[PET-OMAD-S (machine-learned potential)] Ca₂GeP₂ (space group Cmc2₁, No. 36), neutral phosphorus-on-germanium antisite, 30-atom cell, from the pure elements: energy of formation = 0.22 eV